Zr2IrCu (Pmc2_1); r2SCAN; formation energy from the elements -0.60 eV/atom
Ca3Zn2In (Cmmm); r2SCAN; bare intraband plasma frequency ħω_p 5.72 eV; minimum unscreened ħω_p over polarizations 5.49 eV; first (lowest) plasmon energy 11.50 eV; plasmonic quality factor −ε_1/ε_2 at 633 nm 0.36; solar absorptivity of the opaque material 32 %; T_vis of a 10 nm film 35 %
Ag2AuInBr6 (R3); HSE06; calculated E_gap 2.10 eV
SrLaMnWO6 (I-4); HSE06; calculated E_gap 1.40 eV
TiS2 (R-3m); r2SCAN+rVV10; m_e* in the ab plane 0.49 m0; conduction-band effective mass along c 1.2 m0 [measured: TiS2 (C6, P-3m1): electron mass = 1.5 m_e (single crystal, 9e+20 carriers per cm³, 298 K, n-type, Ti-rich)]
RhIrPt (P4/nmm); r2SCAN; formation energy from the elements -0.03 eV/atom
Zr2Fe5B4 (Fmmm); r2SCAN; avg. Im ε_inter for λ from 800 to 2500 nm 34
Ni3O2(BO3) (Pbam); r2SCAN+U; electric field gradient (EFG) V_zz at boron nuclei 2.74 ×10²¹ V/m²; electric field gradient asymmetry η at the boron nucleus 0.04; absolute value of the nuclear quadrupole coupling constant of boron 2.69 MHz; highest zero-field quadrupole resonance frequency of the B nuclei 1.35 MHz
Gd3Cu3Sb4 (I-43d); r2SCAN; mean Bader atomic volume of gadolinium 18.0 Å³; mean Bader atomic volume of copper 15.9 Å³; mean Bader atomic volume of antimony 30.1 Å³
SrAu5Al2 (Immm); r2SCAN; bare intraband plasma frequency ħω_p 5.61 eV; minimum unscreened ħω_p over polarizations 4.74 eV; first (lowest) plasmon energy 11.36 eV; plasmonic quality factor −ε_1/ε_2 at 633 nm 0.88; solar absorptivity of the opaque material 26 %; T_vis of a 10 nm film 26 %
Sn2SiSe4 (Cm); r2SCAN+rVV10; effective mass of electrons 0.41 m0
PdAuBi4 (I4/mcm); r2SCAN+rVV10; formation energy from the elements -0.04 eV/atom
PbLu2Te4 (P2/m); r2SCAN+rVV10 shifted to the HSE06 gap; calculated absorption threshold measured from the band-gap energy 0.67 eV; threshold energy for direct absorption of 10 per micrometer 2.68 eV; α at 589 nm (direct transitions only) 0.36 per μm; maximum theoretical PV efficiency for a 0.5-micrometer-thick absorber (direct absorption only) 13.8 %
PbO2 (P2_1/m); r2SCAN+rVV10 shifted to the HSE06 gap; RI (long-wavelength limit) 2.16; ε_inf 4.68; n at 589 nm 2.33; Δn (long-wavelength limit) 0.097; birefringence Δn at 589 nm 0.123; threshold energy for direct absorption of 1 per micrometer 2.36 eV [measured: PbO2 (P42/mnm): refractive index = 2.23 (at 589 nm); PbO2 (plattnerite, P42/mnm): size of the birefringence = 0.005 (at 589 nm); PbO2 (rutile type, P42/mnm): electronic permittivity = 6.76 (from n squared)]
Ba8AgSn2 (C2/m); r2SCAN; volume 46.4 Å^3/atom
CrVSe4 (P-6m2); r2SCAN+rVV10; distance to the convex hull 87 meV per atom; cohesive energy per atom 3.94 eV/atom; ρ 5.67 g cm⁻³